First-principles data

r²SCAN ΔSCF on r²SCAN+rVV10 geometries gives an In atom (in C2H6In; bonded to 2 C, and to 2 Ni and 2 Al of the surface) of reacted InMe3 (split into C2H6In (on Al and Ni) and CH3 (on Al and Ni)) on bare NiAl(110) (coverage 1.08 per nm²) (remark: its lab check passed, but had no case like this; its calibration, in a metal, may not carry over; other products may be lower) a core-level In 3d5/2 binding energy (from the Fermi level, calibrated to one measured line) of 443.64 eV.
PBEsol ΔSCF on r²SCAN+rVV10 geometries predicts that a surface In atom (bonded to 3 O, and to C of the adsorbate; 0.5 Å below the adsorbate-free surface's top heavy atom) beside reacted MgCp2 (split into C5H5Mg (on O and Zn) and C5H5 (on In)) on bare a-InGaZnO4 (surface coverage 0.86 nm⁻²) (remark: its lab check passed, but had no case like this; one small patch, and a learned potential made the glass; its calibration, in a metal, may not carry over; other products may be lower) has a core-level In 3d5/2 binding energy (from the vacuum level of the adsorbate-free surface, calibrated to one measured line) of 450.13 eV.
PBEsol ΔSCF on r²SCAN+rVV10 geometries predicts that an In atom (in CH3In; bonded to C, and to 3 Ru of the surface) of reacted InMe3 (split into CH3In (on Ru) and 2 × CH3 (on Ru)) on Ru(0001)-(2×2) with 0.25 ML of O in hcp sites (surface coverage 0.99 nm⁻²) (remark: its lab check passed, but had no case like this; its calibration, in a metal, may not carry over; other products may be lower) has a core-level In 3d5/2 binding energy (from the Fermi level, calibrated to one measured line) of 444.00 eV.
PBEsol ΔSCF on r²SCAN+rVV10 geometries gives an In atom (in C2H6In; bonded to 2 C, and to O of the surface) of reacted InMe3 (split into C2H6In (on O) and CH3 (on Si)) on amorphous SiO2 with a surface Si-CH3 density of 4.1 nm⁻² (surface coverage 0.69 nm⁻²) (remark: its lab check passed, but had no case like this; one small patch, and a learned potential made the glass; its calibration, in a metal, may not carry over; other products may be lower) a core-level In 3d5/2 binding energy (from the vacuum level of the adsorbate-free surface, calibrated to one measured line) of 450.48 eV.
r²SCAN ΔSCF on r²SCAN+rVV10 geometries predicts that an In atom (bonded to 5 C) of gaseous (cyclopentadienyl)indium (InCp) (isolated molecule) (remark: its lab check passed, but lacked some of these elements; its calibration, in a metal, may not carry over) has a core-level In 3d5/2 binding energy (from the vacuum level, calibrated to one measured line) of 450.65 eV.
PBEsol ΔSCF on r²SCAN+rVV10 geometries gives an In atom (in C2H6In; bonded to 2 C, and to 2 O of the surface) of reacted InMe3 (split into C2H6In (on O) and CH3 (on Zn)) on hydroxylated wurtzite ZnO(0001) (5.6 bridging OH/nm²) (surface coverage 0.92 nm⁻²) (remark: its lab check passed, but had no case like this; the slab has an unscreened polarization field; the slab's own field lowers the top's lines by roughly 0.2 eV against the substrate's; its calibration, in a metal, may not carry over; other products may be lower) a core-level In 3d5/2 binding energy (from the vacuum level of the adsorbate-free surface, calibrated to one measured line) of 447.52 eV.
r²SCAN ΔSCF on r²SCAN+rVV10 geometries gives an In atom (bonded to 3 C, and to N of the surface) of intact adsorbed InMe3 on a-Si3N4 with 4.3 NH2/nm² and 4.3 NH/nm² (surface coverage 0.86 nm⁻²) (remark: its lab check passed, but had no case like this; one small patch, and a learned potential made the glass; the surface is metastable, as it has a lower form; its calibration, in a metal, may not carry over; at best metastable, as a reacted form is lower) a core-level In 3d5/2 binding energy (from the vacuum level of the adsorbate-free surface, calibrated to one measured line) of 447.88 eV.
PBEsol ΔSCF on r²SCAN+rVV10 geometries predicts that a surface In atom (bonded to 5 O; 1.5 Å below the adsorbate-free surface's top heavy atom) beside the adsorbed product of the step O-H* + Hf(NMe2)4 → O-Hf(NMe2)3* + HNMe2 on hydroxylated bixbyite In2O3(111), with 3.4 bridging OH per nm² (coverage 0.56 per nm²) (remark: its lab check passed, but had no case like this; its calibration, in a metal, may not carry over; the product may have lower forms; less sure, as electrons probably drifted into a level that the hole pulls down) has a core-level In 3d5/2 binding energy (from the vacuum level of the adsorbate-free surface, calibrated to one measured line) of 448.66 eV.
PBEsol ΔSCF on r²SCAN+rVV10 geometries predicts that an In atom (bonded to 3 C, and to 2 N and Al of the surface) of intact adsorbed InMe3 on pristine AlN (10-10) facet (surface coverage 1.08 nm⁻²) (remark: its lab check passed, but had no case like this; partly dissociated, with a bond stretched by over 18%; its calibration, in a metal, may not carry over; at best metastable, as a reacted form is lower) has a core-level In 3d5/2 binding energy (from the vacuum level of the adsorbate-free surface, calibrated to one measured line) of 449.91 eV.